Simulation summary

Sn₃Pt₁₂Rh (P4/mmm) / r2SCAN / DOS at EF with SOC: 0.73 per eV per atom
Ba2H2O (Ibam) / HSE06 / calculated minimum direct band gap: 3.60 eV / calculated E_gap with SO coupling: 3.49 eV
Ga₂CuAgO₄ (P6̄m2) / r2SCAN / VB1–VB2 splitting: 0.84 eV
Fr3Am(PO4)2 (P-3m1) / r2SCAN / net magnetization: 0.00 μB/atom